HSE06 run on monoclinic hafnium(IV) oxide (P2_1/c, No. 14), point defect N_O, ground-state configuration in each charge state (remark: not checked against measurements) finished: shift of the defect formation energy on -1.5% hydrostatic volume change, q = -1, Fermi level pinned at the valence band maximum = 59 meV, shift of the defect formation energy on +1.5% hydrostatic volume change, q = -1, Fermi level pinned at the valence band maximum = -37 meV, ΔE_form (-2% biaxial strain, (001) plane, q = -1, EF at VBM) = 167 meV, ΔE_form (+2% biaxial strain, (001) plane, q = -1, EF at VBM) = -99 meV, formation energy change ΔE_form at the VBM for defect charge -1 (uniaxial stress ∥ [100], -1% strain) = 56 meV, formation energy change ΔE_form at the VBM for defect charge -1 (uniaxial stress ∥ [100], +1% strain) = -52 meV
HSE06 run on 4H-carborundum, C_Si–O_C complex, ground-state configuration in each charge state (remark: not checked against measurements) finished: shift of the defect formation energy on -1.5% hydrostatic volume change, q = +1, Fermi level pinned at the valence band maximum = -178 meV, shift of the defect formation energy on +1.5% hydrostatic volume change, q = +1, Fermi level pinned at the valence band maximum = 170 meV, ΔE_form (-2% biaxial strain, (001) plane, q = +1, EF at VBM) = -226 meV, ΔE_form (+2% biaxial strain, (001) plane, q = +1, EF at VBM) = 305 meV, ΔE_form (-1% strain, uniaxial stress ∥ [100], q = +1, EF at VBM, most stable orientation) = -110 meV, ΔE_form (+1% strain, uniaxial stress ∥ [100], q = +1, EF at VBM, most stable orientation) = 20 meV
HSE06 run on elemental silicon-I, point defect Cl_i, ground-state configuration in each charge state finished: change in defect formation energy at -1.5% volumetric strain under hydrostatic deformation, charge state 0 = 168 meV, change in defect formation energy at +1.5% volumetric strain under hydrostatic deformation, charge state 0 = -166 meV, formation energy shift for q = 0 under -2% in-plane biaxial strain on (001), energetically preferred orientation = 242 meV, ΔE_form (-1% strain, uniaxial stress ∥ [110], q = 0, most stable orientation) = -4 meV, ΔE_form (+1% strain, uniaxial stress ∥ [110], q = 0, most stable orientation) = -131 meV
HSE06 run on wurtzite AlN (P63mc), W on Al's site, in its lowest form at each charge (remark: not checked against measurements) finished: shift of the defect formation energy on -1.5% hydrostatic volume change, q = +3, Fermi level pinned at the valence band maximum = 141 meV, shift of the defect formation energy on +1.5% hydrostatic volume change, q = +3, Fermi level pinned at the valence band maximum = -137 meV, ΔE_form (-2% biaxial strain, (001) plane, q = +3, EF at VBM) = -152 meV, ΔE_form (+2% biaxial strain, (001) plane, q = +3, EF at VBM) = 147 meV, ΔE_form (-1% strain, uniaxial stress ∥ [100], q = +3, EF at VBM, most stable orientation) = -40 meV, ΔE_form (+1% strain, uniaxial stress ∥ [100], q = +3, EF at VBM, most stable orientation) = 33 meV
HSE06 run on ordered Hf0.5Zr0.5O2 (Pc, No. 7), F_O–W_Hf complex, ordered alloy, lowest-energy configuration for each charge state (remark: the supercell may bias an open shell's anisotropy; not checked against measurements) finished: shift of the defect formation energy on -1.5% hydrostatic volume change, q = -1, Fermi level pinned at the valence band maximum = 102 meV, shift of the defect formation energy on +1.5% hydrostatic volume change, q = -1, Fermi level pinned at the valence band maximum = -100 meV, ΔE_form (-2% biaxial strain, (001) plane, q = -1, EF at VBM) = 9 meV, ΔE_form (+2% biaxial strain, (001) plane, q = -1, EF at VBM) = -136 meV, formation energy change ΔE_form at the VBM for defect charge -1 (uniaxial stress ∥ [100], -1% strain) = -9 meV, formation energy change ΔE_form at the VBM for defect charge -1 (uniaxial stress ∥ [100], +1% strain) = 3 meV
HSE06 run on theta-aluminum(III) oxide, point defect Hf_Al, ground-state configuration in each charge state (remark: not checked against measurements) finished: shift of the defect formation energy on -1.5% hydrostatic volume change, q = -1, Fermi level pinned at the valence band maximum = 249 meV, shift of the defect formation energy on +1.5% hydrostatic volume change, q = -1, Fermi level pinned at the valence band maximum = -247 meV, ΔE_form (-2% biaxial strain, (001) plane, q = -1, EF at VBM) = 560 meV, ΔE_form (+2% biaxial strain, (001) plane, q = -1, EF at VBM) = -571 meV, formation energy change ΔE_form at the VBM for defect charge -1 (uniaxial stress ∥ [100], -1% strain) = 104 meV, formation energy change ΔE_form at the VBM for defect charge -1 (uniaxial stress ∥ [100], +1% strain) = -101 meV
HSE06 run on alpha-gallium mononitride, point defect Rh_i, ground-state configuration in each charge state (remark: not checked against measurements) finished: change in defect formation energy at -1.5% volumetric strain under hydrostatic deformation, charge state 0 = 379 meV, change in defect formation energy at +1.5% volumetric strain under hydrostatic deformation, charge state 0 = -367 meV, strain-induced shift in formation energy under -2% in-plane biaxial strain on (001), charge state q = 0 = 779 meV, strain-induced shift in formation energy under +2% in-plane biaxial strain on (001), charge state q = 0 = -776 meV, ΔE_form (-1% strain, uniaxial stress ∥ [100], q = 0, most stable orientation) = 111 meV, ΔE_form (+1% strain, uniaxial stress ∥ [100], q = 0, most stable orientation) = -157 meV